DFT results

LiCuMnF₆ (#102) / r2SCAN / volume per atom 11.3 Å³/atom
Ca₂MgIr₃ (#194) / r2SCAN (remark: the magnetic order is undecided) / net magnetization 0.08 μ_B/atom
KCoO₂ (#33) / r2SCAN+U / density 3.53 g/cm^3 / energy relative to competing phases 29 meV/atom [lab value: KCoO2 (tetragonal, P4/nmm): density 3.65 g/cm³ (powder, directly measured, not X-ray density)]
VFeRuSi (#216) / r2SCAN+rVV10 / net magnetization 0.00 μ_B/atom